Computed values

At the DFT-PBEsol level, the (100) surface plane of ThMn2Ge2 (thorium manganese germanide) (space group I4/mmm, #139) (t_film = 4.0 Å) shows a mean NN distance of 2.495 Å, an extent of the slab's atomic coordinates along the surface normal of 2.737 Å and a shortest interatomic distance of 2.396 Å.

According to DFT-PBEsol, 3C-GeC has a Hill shear modulus of 152.7 GPa, a Young's modulus (Voigt–Reuss–Hill average) of 359.6 GPa, an elastic tensor component C11 of 328.8 GPa, an elastic tensor component C12 of 114.5 GPa, an elastic tensor component C44 of 193.5 GPa and an ω_max(Γ) of the simulation cell of 747.0 1/cm.